r2SCAN run on amorphous InGaZnO4 (cooled at 270 K/ps), O atom (bonded to 1 In and 2 Ga; 3.87 Å from the defect) at an O vacancy holding one H (charge +1; as H on metal; the missing O was bonded to 1 In and 2 Ga; nearest metals Ga at 1.8 Å, Ga at 2.0 Å, In at 2.5 Å, In at 3.2 Å and Zn at 3.2 Å) (remark: such values missed their lab check; a learned potential made the glass; includes a lasting rearrangement of the glass) finished: ¹⁷O C_Q = 6.40 MHz, asymmetry parameter η of the electric field gradient tensor = 0.25